Simulation summary

We ran rev-vdW-DF2 on the band of the Hf-O stretch of O bonded to Hf and Zn (mixed with the Zn-O stretch of O bonded to Hf and Zn; Si-O stretch of OH bonded to Si; one mode per cell) at the reacting site after the step Zn-O-H* + HfCl4 → Zn-O-HfCl3* + HCl (earlier: ZnMe2 binds at O-H and loses Me as CH4, then H2O replaces the grafted group's Me with OH, releasing CH4) on hydroxylated α-cristobalite SiO2(101) (single silanols, 4.9 OH/nm²) (1.6 nm² cell) (remark: such values missed their lab check in r2SCAN+rVV10; the product may have lower forms) and found that its harmonic wavenumber is 914 cm-1.